Calculated properties

crystal & symmetry & method & ρ_ph(300 K) along the best-conducting direction (r2SCAN) [micro-ohm cm] & resistivity anisotropy ρ_max/ρ_min (r2SCAN) & phonon-limited resistivity at 77 K from the Ziman formula (r2SCAN) [micro-ohm cm] & temperature coefficient of the phonon-limited resistivity at 300 K in r2SCAN [% per K] & electron transport lifetime τ_tr at 300 K (Drude model, r2SCAN) [fs] & plasma energy ħω_p (r2SCAN) [eV] \\
\hline
fluorite-type PtGa2 & Fm-3m & r²SCAN & 10.87 & 1 & 2.21 & 0.35 & 6.3 & 8.47 \\